Computed values

## Ni₂MoTaTi₂ in P4mm, no. 99
PET-OMat-S (machine-learned potential) results
remark: without LO-TO splitting
highest zone-center phonon: 248 cm-1